Calculated properties

Calculations on PbMoF6 (P312) with DFT (r2SCAN) yield a mean atomic volume of 17.0 A^3/atom.
With r2SCAN+D3(BJ), we obtain for In₂SSeTe (Pm, no. 6) an In-site bond length averaged over the 6 nearest neighbours of 2.945 angstrom.
Calculations on Co₃RuNi₄Si₄ (P1̄, no. 2) with DFT (PBEsol) yield a DOS within ~0.4 eV of EF of 0.778 states/eV per atom.
With DFT (r2SCAN), we obtain for cubic perovskite SrSiO₃ (-1% biaxial strain in the (001) plane) a ΔE vs. the undeformed cell of 2.435 meV atom⁻¹ and an average of the two in-plane principal stresses (tension taken as positive) of -3.814 GPa.
Calculations on CsGeF3 (R3c) with DFT (PBEsol) yield a directionally averaged hole effective mass (harmonic mean) of 1.171 m_e, a GH of 4.69 GPa, a VRH Young's modulus of 12.52 GPa, a stiffness matrix element C11 of 17.98 GPa and a stiffness matrix element C12 of 11.56 GPa.
With DFT (r2SCAN), we obtain for MgGa2SnN4 (Fmm2) a computed band gap Eg of 1.65 eV.
Calculations on Ni4ZnO8 (R-3m) with CHGNet 0.3.0 (machine-learned potential) yield a mean atomic volume of 10.7 A^3/atom.
With DFT (LDA), we obtain for SiSb₂Te₄ (R3m, no. 160) (R3m order with 30% unlike pairs) (remark: doubtful: it includes the strain energy of another functional's geometry) an enthalpy of formation of -0.04 eV/atom.
With MACE-MPA-0+D3(BJ) (machine-learned potential), we obtain for Ba₄TiSn₂RuO₁₂ (R3̄m, no. 166) (remark: without LO-TO splitting) a highest Γ-point phonon frequency of 770 cm⁻¹.
With DFT (PBEsol), we obtain for In₃Al₂N₄Sb (R3m, no. 160) a mean atomic volume of 16.4 A^3/atom.
Calculations on Co₃PdNi₄ (C2/m, no. 12) with DFT (PBEsol) yield a shortest Co nearest-neighbour distance of 2.409 angstrom and a longest Co bond length in the first coordination shell of 2.627 angstrom.
Calculations on InGeP (P3m1, no. 156) with RPA@r2SCAN yield a relative energy E_rel (reference: P63mc structure) of -11.80 meV atom⁻¹.